Calculated properties

Formula & Case & Functional & Remark & Result \\
\hline
a-Ga$_{2}$O$_{3}$ & O atom (bonded to 3 Ga; 3.61 Å from the defect) at an O vacancy holding one H (charge +1; as H on metal; the missing O was bonded to 3 Ga; nearest metals Ga at 1.8 Å, Ga at 2.1 Å, Ga at 2.4 Å, Ga at 3.2 Å and Ga at 3.5 Å) & HSE06 on r2SCAN geometries & such values missed their lab check; a learned potential made the glass & quadrupole coupling C_Q of ¹⁷O 6.51 MHz \\
gaseous Hf(NMe2) & name: (dimethylamido)hafnium & binary-encounter-Bethe (BEB) theory on Hartree-Fock orbitals with an ωB97M-V threshold & not checked against measurements & total electron-impact ionization cross section at 8 eV 1.40 Å² \\
complex of InClF2 with SiF(CH3)3 formed when InF3 and SiCl(CH3)3 exchange ligands in the gas phase & calculated as a singlet & ωB97M-V//ωB97X-D3(BJ) & not checked against measurements & enthalpy at 298 K relative to the separated reactants -179.7 kJ/mol \\
a bilayer of SnSSe (S-Sn-Se from the bottom) on PtSe2 in AbC AcB stacking & sites lettered from the bottom, anions in capitals, strained to a common lattice & optB86b-vdW & not checked against measurements; rough, as the gap is nearly or fully closed & electrostatic potential step (vacuum above minus below) 429.8 mV; interlayer shear mode of rigid layers 16.0 cm-1; interlayer breathing mode of rigid layers 25.4 cm-1 \\
gas-phase dissociation Pt(CO)2(PMe3) → Pt(CO)2 + PMe3 & - & ωB97M-V//ωB97X-D3(BJ) & not checked against measurements & bond dissociation energy at 0 K 1.40 eV \\
m-zirconia & Mn on the Zr site (Mn$_{Zr}$), charge +1, spin 2, about C1 symmetry, nucleus: Mn with 6 O at 1.83 to 2.05 Å, part of the defect and with the most spin & PBEsol on HSE06 geometries & not checked against measurements & quadrupole coupling eQVzz/h of ⁵⁵Mn 16.3 MHz \\
amorphous In-Ga-O with In:Ga = 1:2 & O atom (bonded to 2 In and 1 Ga at 1.79 to 2.11 Å), sample 5, generated by quenching, no defect introduced & LAK on r2SCAN geometries & such values missed their lab check; a learned potential made the glass & quadrupole coupling C_Q of ¹⁷O 3.40 MHz \\
OH/NH-terminated β-Si$_{3}$N$_{4}$(0001) (6.0 and 6.0 nm⁻², respectively) & one impact of a neutral 50 eV Ar atom, θ = 0°, aim point 0.1 Å from the topmost Si atom, impact parameters 0.96 Å to O at 1.2 Å above the top and 1.84 Å to H at 1.1 Å above the top, T = 0 K, depth positive below the host's topmost atom and negative above & r2SCAN molecular dynamics & one trajectory, not a mean & depth of the projectile (at 0.8 fs) -4.36 Å; depth of the projectile (at 5 fs) -3.71 Å; depth of the projectile (at 9.2 fs) -3.06 Å; depth of the projectile (at 13.4 fs) -2.43 Å; depth of the projectile (at 18.9 fs) -1.74 Å; depth of the projectile (at 25.7 fs) -1.12 Å \\